Calculated properties

Compound  Symmetry  Case  Functional  Remark  Result
P42/nmc-phase ZrO2 whose cation sites are 6.25% Al and whose anion sites are 3.12% H  -  stress-free, one quasi-random Zr30Al2O62H2 cell  PBEsol  not checked against measurements  mean optical permittivity 5.47
dissociation of adsorbed CH3OH to adsorbed CH3O and H on Ir(111) with 1.9 preadsorbed acetylacetonate ligands per nm²  -  1.61 nm² cell, acac: acetylacetonate  harmonic transition-state theory on RPBE//rev-vdW-DF2  the barrier may be too high, as the path starts above the reactants' lowest state; the reactant is unbound in this method, so this means little  log10 of the forward rate constant in s⁻¹ (200 °C) 8.7; log10 of the forward rate constant in s⁻¹ (300 °C) 9.5; log10 of the forward rate constant in s⁻¹ (400 °C) 10.1
cation–anion codoped Pca2₁ ZrO2 (Al on 3.12% of cation sites, H on 1.56% of anion sites)  -  stress-free, one quasi-random Zr31AlO63H cell, uniform polarization reversal with oxygen crossing the cation planes, through Pbcm  LDA  not checked against measurements  switching barrier 125.3 meV per formula unit; energy of the reversed state relative to the start, with the dopants left in place 17.4 meV per formula unit; spontaneous polarization (half the charge switched along c) 68.6 μC/cm²
HI adsorbed on Mo(110) precovered with 1.1 PhMe per nm²  -  1.75 nm² cell  RPBE//rev-vdW-DF2  the same calculation in rev-vdW-DF2 missed its lab check on clean surfaces; an adsorbed state may be short-lived; the clean surface's cell may differ in width  change in adsorption energy from the clean surface (positive if weaker) 0.11 eV
excess Ge atom in non-crystalline Ru50Ti50  -  relaxed from the largest voids, mean over sites  PBEsol on r²SCAN geometries  not checked against measurements; a learned potential made the glass  solution energy (against bulk Ge) -0.77 eV; solution energy at the easiest hop's saddle (against bulk Ge) 0.34 eV
the gas-phase protolysis GeCl3OCH3 + CH3OH → GeCl2(OCH3)2 + HCl  -  -  transition-state theory with Eckart tunneling on CCSD(T)//ωB97X-D3(BJ)  the same calculation in ωB97M-V missed its lab check on rates; its basis overbinds saddles with such heavy atoms, so the barrier is probably too low  log10 of the rate constant in cm³ molecule⁻¹ s⁻¹ (100 °C, high-pressure limit) -24.0; log10 of the rate constant in cm³ molecule⁻¹ s⁻¹ (200 °C, high-pressure limit) -22.1; log10 of the rate constant in cm³ molecule⁻¹ s⁻¹ (300 °C, high-pressure limit) -20.9; log10 of the rate constant in cm³ molecule⁻¹ s⁻¹ (400 °C, high-pressure limit) -20.0
a-InGaZnO (In:Ga:Zn = 3:1:2)  -  O atom (bonded to 2 In and 1 Ga; 3.12 Å from the defect) at an O vacancy with one H 4.4 Å away (charge -1; as H on metal; the missing O was bonded to 3 In; the metals nearest to the vacant site are In at 1.5 Å, In at 2.2 Å, Ga at 2.5 Å, In at 2.7 Å and In at 3.5 Å)  LAK on r²SCAN geometries  such values missed their lab check; a learned potential made the glass; it may ionize in a larger cell; metals trap two of the electrons, and in HSE06 such forms are almost never as stable as charge +1; includes a lasting rearrangement of the glass  quadrupole coupling C_Q of ¹⁷O 5.46 MHz
zircon (ZrSiO4)  -  P_Si–H_i complex, charge -2, atom: O with 1 P at 1.81 Å and 2 Zr at 2.05 Å, 1.8 Å from the defect  r²SCAN  -  Bader charge of O (ground state) -1.32 e; change in the Bader charge of O (from the perfect crystal) 0.16 e
gas-phase ligand exchange Ir(hfac)(CO)2 + SiH2Cl2 → IrCl(CO)2 + SiH2ClOC(CF3)(CHC(CF3)(O))  -  hfac: hexafluoroacetylacetonate  PW6B95-D3(BJ)//ωB97X-D3(BJ)  not checked against measurements  reaction enthalpy at 298 K 111.3 kJ/mol
TiO2-terminated tetragonal SrTiO3(001), initially bare, with 0.8 O per nm² each replaced by 2 Br  -  1.21 nm² cell  rev-vdW-DF2//r²SCAN+rVV10  -  shift of the vacuum level from the unmodified surface (against the potential deep in the slab) 0.80 eV
O interstitial close to the Si(110)/SiO2 interface  -  1.2 Å into the Si from interface 2, bonded to 2 Si at charge 0, bonded to 2 Si at charge -2  HISS  one site in one model; its rebonding leaves an atom further out short of a bond; a charge may be bound only by the small cell; the same calculation in HSE06 missed its lab check  effective correlation energy U (charge -1) -3.01 eV
a-InGaZnO (In:Ga:Zn = 10:1:1)  -  O atom (neighbours In at 2.09 Å (which has 5 O), In at 2.15 Å (5 O), In at 2.18 Å (6 O)), defect-free, quenched sample 1, 1 eV broadening, energy scale calibrated to ZnO's measured peak  r²SCAN with half a core hole  such values missed their lab check; a learned potential made the glass  onset of the O K-edge absorption (where the cross-section reaches 0.25 Mb) 531.05 eV; centroid of the O K-edge absorption (over 528 to 548 eV) 538.31 eV; peak energy of the O K-edge absorption (1st of 2 peaks) 533.1 eV; peak energy of the O K-edge absorption (2nd of 2 peaks) 539.8 eV
ZrO2 in the polar orthorhombic Pca2_1 phase  -  (011) film at -1% biaxial strain, uniform polarization reversal with oxygen crossing the cation planes, through Pbcm  LDA  the same calculation in r2SCAN+rVV10 missed its lab check; real films switch at far lower fields  intrinsic coercive field from the path's steepest slope (forward) 14.7 MV/cm; intrinsic coercive field from the path's steepest slope (backward) 14.7 MV/cm
an interstitial O2 molecule in amorphous In-Ga oxide (In:Ga = 1:2)  -  mean over sites beside voids  DD-PBE0  a learned potential made the glass; not checked against measurements; it may sooner change its charge at most sites; a lower hop is often missed; one hop doesn't show how mobile it is; the sites that gave a value needn't be typical  lowest single-hop barrier (charge 0, O2 moves to another place) 1.60 eV
amorphous Ga-Zn-O with Ga:Zn = 1:2  -  O atom (neighbours Ga at 1.84 Å (which has 4 O), Ga at 1.88 Å (4 O), Zn at 1.95 Å (4 O)), defect-free, quenched sample 4, 1 eV broadening, energy scale calibrated to ZnO's measured peak  LAK with a full core hole on r²SCAN geometries  not checked against measurements; a learned potential made the glass  peak cross-section of the O K-edge absorption (1st of 2 peaks) 1.25 Mb; peak cross-section of the O K-edge absorption (2nd of 2 peaks) 0.38 Mb
AlN  -  O_N–H_i complex, net spin 1 μB at charge +1 and 0 μB at charge 0  HISS  one charge is never the lowest (negative U); this method missed its lab check  transition level above valence band (+1/0) 1.86 eV; transition level below conduction band (+1/0) 4.76 eV
Si(110) with all other surface sites terminated by H  -  reaction GeCl3* + H* → GeCl2* + HCl(g) (elimination from an adsorbed fragment; the group's Cl leaves with the other site's H, and its Ge atom bonds to that site) at two bonded surface atoms (Ge-GeCl3 and Ge-H), 1.25 nm² cell  r²SCAN+rVV10  the saddle may be that of another motion  zero-point correction to the activation barrier -0.06 eV
OsAl  Pm-3m  Ti on Os's site, rich limits set by the pure elements or spontaneous vacancies, ignoring other compounds  PBEsol on r²SCAN geometries  not checked against measurements  solution energy (Os-rich, Ti from bulk Ti) -0.21 eV; solution energy (Al-rich, Ti from bulk Ti) -0.92 eV
amorphous Ga-Zn-O with Ga:Zn = 2:1  -  O atom (bonded to 1 Ga and 3 Zn at 1.88 to 2.03 Å), defect-free, quenched sample 4  LAK on r²SCAN geometries  such values missed their lab check; a learned potential made the glass  quadrupole coupling C_Q of ¹⁷O 3.23 MHz
SiO2 on the polar planes of GaN  -  Ga atom (bonded to 2 N at 1.86 to 1.88 Å and 1 O at 1.91 Å; 1.8 Å from the defect's centre; 1.0 Å into the GaN from the interface at the Ga face (0001) of GaN) at an N vacancy (charge +3; 1.3 Å into the GaN from the interface at the Ga face (0001) of GaN) in a stack  PBEsol ΔSCF on HSE06 geometries  atoms' shifts narrowly missed their lab check; one small model of the interface; includes a wider rearrangement of the stack; atoms move off their sites; a final state kept from drawing electrons into an empty level  final-state (screening) part of the Ga 2p shift (relative to the same atom without the defect) -0.12 eV
CaF2  Fm-3m  Rh on Ca's site  r²SCAN with HSE06 band edges  less sure for a partly filled d or f shell; the host's gap may be too narrow  transition level above valence band (+2/+1) 2.06 eV; transition level below conduction band (+2/+1) 7.38 eV; transition level above valence band (+1/0) 3.32 eV; transition level below conduction band (+1/0) 6.12 eV; transition level above valence band (0/-1) 6.37 eV; transition level below conduction band (0/-1) 3.07 eV
gas–solid reaction 1 MoCl4(g) + 10/3 SiH3N(CH3)2(g) → 1 MoSi2(s) + 4/3 SiCl3N(CH3)2(g) + 2 CH3NCH2(g) + 6 H2(g)  -  -  r²SCAN+rVV10//rev-vdW-DF2  this method missed its lab check, putting depositions too far uphill  electronic reaction energy -1.55 eV; reaction free energy with each gas at 1 bar (200 °C) -4.50 eV; reaction free energy with each gas at 1 bar (300 °C) -5.01 eV; reaction free energy with each gas at 1 bar (400 °C) -5.54 eV
Si dangling bond (backed by three N) after H addition, near the interface of Si3N4 on the polar faces of GaN  -  5.1 Å into the amorphous Si3N4 from interface 2, the N face, (000-1), of GaN against Si3N4  r²SCAN  one site in one model; a lower structure may be missing; not checked against measurements  binding energy (positive if bound) relative to interstitial H 1.8 Å into the amorphous Si3N4 (Fermi level at mid-gap of GaN) -0.02 eV; binding energy (positive if bound) relative to interstitial H 1.8 Å into the amorphous Si3N4 (Fermi level at the CBM of GaN) 1.16 eV
reactant complex for gas-phase oxidative addition of SiH2Cl2 to Pt(CH3)2(CO) to give PtH(SiHCl2)(CH3)2(CO)  -  singlet  PW6B95-D3(BJ)//ωB97X-D3(BJ)  not checked against measurements  enthalpy at 298 K relative to the separated reactants -46.7 kJ/mol